Simulation summary

r2SCAN+rVV10 gives CO2 adsorbed on bare Ir(111) (coverage 0.98 per nm², intact) a nearest nonbonded approach of adsorbate O to surface Ir of 3.21 Å and a largest C-O bond length change, adsorbed minus free molecule of 0.002 Å.